Simulation summary

amorphous SiO2 carrying 2.1 O-bound trimethylsilyl groups and 2.1 OH on each square nanometer, etch step (*O)3Si(OSi(CH3)3) + H2O(g) → (*O)3Si(OH) + Si(CH3)3(OH)(g) (H2O replacing OSi(CH3)3), Si center with Si-O distances of 1.59, 1.61, 1.65 and 1.65 Å before reaction, 1.59 Å bond cleaved, 1.45 nm² simulation cell by transition-state theory on HSE06-D3(BJ)//r²SCAN+rVV10 with a ωB97M-V cluster correction (remark: r2SCAN+rVV10 missed its lab check on barriers; one patch of a glass that a learned potential made; one site of one small amorphous model) → log₁₀[r(1 Torr, 25 °C)/s⁻¹] for reaction from the gas phase (r per free site) -14.2, log₁₀[r(1 Torr, 250 °C)/s⁻¹] for reaction from the gas phase (r per free site) -7.3, log₁₀[r(1 Torr, 600 °C)/s⁻¹] for reaction from the gas phase (r per free site) -3.5, log10(k/s⁻¹) for barrier crossing from the adsorbed state at 25 °C -8.7, log10(k/s⁻¹) for barrier crossing from the adsorbed state at 250 °C -0.1, log10(k/s⁻¹) for barrier crossing from the adsorbed state at 600 °C 4.5